DFT results

compound, symmetry, system, method, result
orthorhombic TiHfN2, Pmmn, at 4.5 GPa, GGA-PBE, total density of states (TDOS) at E_F 0.294 states/eV per atom
tetragonal Co4Fe4CN, P4/mmm, -, GGA-PBE, total density of states (TDOS) at E_F 1.135 states/eV per atom; spin polarization P close to the Fermi level -24.27 %; largest atomic spin magnetic moment 1.933 μ_B
InGaNAs, P3m1, +2.4% uniaxial strain along [1-100], revTPSS, total density of states (TDOS) at E_F 0.357 states/eV per atom
orthorhombic GaCu2Ag3Ni2, Pmmm, -, GGA-PBEsol, total density of states (TDOS) at E_F 0.310 states/eV per atom
tetragonal Cd4Sc, I4/m, -, GGA-PBE, total density of states (TDOS) at E_F 0.507 states/eV per atom
hexagonal NbSiC2, P63mc, at 8 GPa, r²SCAN, total density of states (TDOS) at E_F 0.380 states/eV per atom
orthorhombic ZnTaB4, Pmmm, -, GGA-PBEsol, total density of states (TDOS) at E_F 0.182 states/eV per atom
Al2PBi, R3m, -, RPBE, total density of states (TDOS) at E_F 0.024 states/eV per atom
Ca2TiMoO6, P4/mmm, on the lattice of Ca2TiMnO6, r²SCAN, total density of states (TDOS) at E_F 0.229 states/eV per atom
AlB2-type MgB2, P6/mmm, +1.5% uniaxial strain along [1-100], r²SCAN, total density of states (TDOS) at E_F 0.220 states/eV per atom; Fermi velocity averaged over the Fermi surface 8.771 10⁵ m/s; energy difference ΔE with respect to the unstrained lattice 2.727 meV per atom; uniaxial normal stress (compression negative) 6.408 GPa
tetragonal ZrNbBa2O6, P4/mmm, -, GGA-PBE, total density of states (TDOS) at E_F 0.220 states/eV per atom
rock salt vanadium(II) oxide, Fm-3m, on the lattice of VN, DFT-LDA, total density of states (TDOS) at E_F 1.042 states/eV per atom; Fermi velocity averaged over the Fermi surface 4.943 10⁵ m/s; stiffness matrix element C11 683.4 GPa; stiffness matrix element C12 178.9 GPa; stiffness matrix element C44 -74.49 GPa; largest atomic spin magnetic moment 0.000 μ_B